{"formula": "orthorhombic MoO3 (molybdic anhydride)", "sg": "#63", "case": "+3% isotropic strain within the (010) plane", "xc": "rev-vdW-DF2", "ΔE vs. the undeformed cell [meV per atom]": 27.62, "⟨σ_∥⟩ (tension positive) [GPa]": 11.64}